Calculated properties

monoclinic GaAlO3 | DFT (PBEsol) | shortest Ga–neighbor distance in the first coordination shell 1.939 Å | distance from Ga to its farthest first-shell neighbor 2.069 Å
Ga4Al4N7P (Cm) | DFT (PBEsol) | shortest Ga–neighbor distance in the first coordination shell 1.952 Å | distance from Ga to its farthest first-shell neighbor 2.186 Å